rhombohedral FeMg2O6Ru in #146
functional: PBEsol+DMFT
largest lasting moment of a d shell in the paramagnet: 4.591 μB
largest instantaneous moment of a d shell: 4.633 μB

trigonal Ba3CrO9Ta2 in #164
functional: OFR2
remark: doubtful: it includes the strain energy of another functional's geometry
formation energy: -2.98 eV/atom

rhombohedral graphite (carbon), Ge substitutional (GeC), substitution level 1/64
functional: vdW-DF3-opt1
substitution energy: 5.67 eV

hexagonal GaNNb2 in #194
functional: vdW-DF3-opt1
density of states within about 0.4 eV of the Fermi level: 0.495 states/eV per atom

monoclinic BiInPd2Sb in #12
functional: PBEsol
formation energy: -0.35 eV/atom

Heusler Cu2GaSc in #225
functional: r2SCAN+SOC
formation energy: -0.41 eV/atom

trigonal Mo2S8TiW in #156, neutral vacant S site (VS) (site 2 of 8), relative to the pure elements, supercell of 36 atoms
functional: rVV10
formation energy: 3.11 eV

Ti3Pd4Al in Pmma, neutral Al vacancy, 32-atom cell
functional: r2SCAN
density of states within about 0.4 eV of the Fermi level: 0.789 states/eV per atom
spin polarisation near the Fermi level: 22.68 %
net spin moment of the cell: 8.976 μB
largest spin moment on one atom: 0.764 μB

tetragonal Al5Co4Ni in #123, (110) face, 6.0 Å thick film
functional: HSE06
calculated band gap: 0.00 eV

orthorhombic Au2CuPd5 in #55
functional: optB88-vdW
density of states within about 0.4 eV of the Fermi level: 1.049 states/eV per atom

hexagonal perovskite Ba3NaO9Ru2, Ru-site Ir (IrRu), substitution level 1/4
functional: r2SCAN
remark: not the ground state; doubtful
substitution energy: 0.75 eV

cubic Cl6Cs2LiTl in #225, neutral vacant Cs site (VCs), relative to the pure elements, supercell of 30 atoms
functional: r2SCAN
formation energy: 6.30 eV

Ru2CoCu in P-6m2, (11-20) surface, 7.8 Å film
functional: HSEsol
calculated band gap: 0.00 eV

Ca4PBr5 in C2/m, Ge substituting for P, 1 in 4
functional: PBEsol
net spin moment of the cell: 1 μB
largest spin moment on one atom: 0.366 μB

rhombohedral SeTe2 in #160, sheet, 2-layer-thick film
functional: r2SCAN+D3(BJ)
calculated band gap: 0.50 eV

triclinic CaO12Pb4Ru2Sr in #2
functional: r2SCAN
density: 7.884 g/cm³
mean distance to the nearest neighbour: 2.070 Å
lattice constant a: 5.627 Å
lattice constant b: 6.113 Å
lattice constant c: 8.271 Å
mean distance from Sr to its 6 nearest neighbours: 2.449 Å

MnFe3CoNi in P4mm, (110) surface, 3.5 Å film
functional: HSE06
density of states within about 0.2 eV of the Fermi level: 0.297 states/eV per atom
largest spin moment on one atom: 4.100 μB

orthorhombic Co2Sn3V in #65
functional: r2SCAN
lattice constant a: 5.322 Å
lattice constant b: 9.458 Å
lattice constant c: 4.478 Å
density: 7.734 g/cm³
mean distance to the nearest neighbour: 2.682 Å
mean distance from V to its 10 nearest neighbours: 2.710 Å

tetragonal Fe2Mn5Ni3 in #123, (110) face, 4.0 Å thick film
functional: r2SCAN
surface energy: 1.92 J/m2

Pt5Ag3 in Cm, Al substituting for Pt (site 1 of 3), 1 in 20
functional: r2SCAN
lattice constant a: 5.671 Å
lattice constant b: 16.09 Å
lattice constant c: 2.777 Å
mean distance from the doped site to its 12 nearest neighbours: 2.809 Å
change in volume per atom: -0.235 %

monoclinic Fe4GaZn in #12, (110) face, 14.0 Å thick film
functional: HISS
remark: doubtful: the result may have an error that comes from the set-up or the analysis
largest spin moment on one atom: 3.046 μB

monoclinic CHf3N3Zr3 in #8, neutral Zr-on-Hf antisite (ZrHf) (next to 3 C and 3 N), relative to the pure elements, supercell of 30 atoms
functional: r2SCAN+SOC
remark: doubtful: it includes the strain energy of another functional's geometry
formation energy: 0.03 eV

Ca2Ni in Pnma, (010) surface, 9.9 Å film
functional: r2SCAN
work function: 2.95 eV

pilsenite (Bi4Te3), Bi-site Sb (SbBi) (6-fold site), 6.25% Sb doping
functional: PBE0
remark: doubtful
calculated widest gap near the Fermi level: 0.640 eV
calculated gap between filled and empty levels: 0.640 eV